We ran transition-state theory on r²SCAN+rVV10 on a single Cu adatom at a B step (with a triangular microfacet) of Cu(111) (remark: this method missed its lab check on barriers) and found that its ledge-diffusion hop rate per path along the step bottom at 25 °C is 3.2e+06 s⁻¹, its ledge-diffusion hop rate per path along the step bottom at 100 °C is 4.8e+07 s⁻¹, its ledge-diffusion hop rate per path along the step bottom at 250 °C is 1.1e+09 s⁻¹ and its ledge-diffusion hop rate per path along the step bottom at 400 °C is 5.9e+09 s⁻¹.